crystal; system; method; remark; activation barrier from the adsorbed state [eV]
TiN (100), bare; "reaction Mo(PhEt)2 → C16H19Mo* + H* (by C-H scission, on the surface's metal atoms; Mo(PhEt)2 = bis(ethylbenzene)molybdenum) at a full inhibitor layer of bis(dimethylamino)dimethylsilane (bound by SiMe2(NMe2)2 → SiC4H12N* + C2H6N*; 1.1 per nm²), lateral cell area: 1.78 nm²"; r2SCAN+rVV10; not checked against measurements; 1.88